Simulation summary

Within HISS, an N dangling bond (backed by three Ga) with added H near the interface of Al2SiO5 on GaN(0001) (1.2 Å into the GaN from interface 2, the N face, (000-1), of GaN against Al2SiO5) (remark: one site in one model; a lower structure may be missing; the same calculation in HSE06 missed its lab check) is found to have a (+2/+1) charge transition level above the VBM of GaN of 0.36 eV and a (+1/0) charge transition level above the VBM of GaN of 1.36 eV.
an O vacancy near the interface of SiO₂ on the polar faces of GaN (a-SiO₂/GaN(0001̄) N-face, interface 2, 2.7 Å into the a-SiO₂, site bonded to 2 Si) was studied in TASK (remark: one site in one model; a metastable level in HSE06; the same calculation in HSE06 missed its lab check), where its (+1/0) charge transition level above the VBM of GaN equals 2.09 eV.
Within HISS, N vacancy close to the GaN(0001)/Al₂O₃ interface (interface 2: N-polar GaN(0001̄) against Al₂O₃, site 6.1 Å into GaN with 4 Ga neighbours) (remark: one site in one model; a metastable level in HSE06; not converged with the cell's size; the same calculation in HSE06 missed its lab check) is found to have a (+3/+2) charge transition level above the VBM of GaN of 1.20 eV.
an N vacancy with added H near the interface of pseudomorphic Al0.25Ga0.75N on GaN(0001) (1.6 Å deep in GaN, interface 1, Ga-face (0001) GaN/Al₀.₂₅Ga₀.₇₅N) was studied in HSE (remark: one site in one model; the passivant doesn't stay bonded at the defect; this method missed its lab check), where its (+2/0) charge transition level above the VBM of GaN equals 2.29 eV.
Within HSE, an N vacancy near the interface of pseudomorphic Al0.5Ga0.5N on GaN(0001) (1.0 Å into the Al0.5Ga0.5N from interface 1, the Ga face, (0001), of GaN against Al0.5Ga0.5N, at a site bonded to 1 Al + 3 Ga) (remark: one site in one model; a metastable level; this method missed its lab check) is found to have a (+3/+2) charge transition level above the VBM of GaN of 0.50 eV, a trap level (+3/+2) below E_C of GaN of 2.71 eV, a (+3/+2) charge transition level above the VBM of Al₀.₅Ga₀.₅N of 0.84 eV, a trap level (+3/+2) below E_C of Al₀.₅Ga₀.₅N of 3.31 eV, a (+2/+1) charge transition level above the VBM of GaN of 0.43 eV and a trap level (+2/+1) below E_C of GaN of 2.78 eV.
a near-interface Ga dangling bond with three N back-bonds at Si₃N₄ on both polar faces of GaN (0.6 Å deep in GaN, interface 1, Ga-face (0001) GaN/Si₃N₄) was studied in TASK (remark: one site in one model; a metastable level in HSE06; the defect moves or rebonds away from this site; the same calculation in HSE06 failed its lab check on Si and SiC), where its (0/-1) charge transition level above the VBM of GaN equals 1.85 eV.